Computed values

r²SCAN run on germanium monotelluride [R3m], polar rhombohedral structure, in uniaxial strain normal to (0001), lateral lattice held finished: length of the most stretched Ge–Te bond at 0% tensile strain = 3.297 Å, length of the most stretched Ge–Te bond at 1.2% tensile strain = 3.327 Å, length of the most stretched Ge–Te bond at 3% tensile strain = 3.374 Å, length of the most stretched Ge–Te bond at 6% tensile strain = 3.453 Å, length of the most stretched Ge–Te bond at 9% tensile strain = 3.533 Å, length of the most stretched Ge–Te bond at 12% tensile strain = 3.615 Å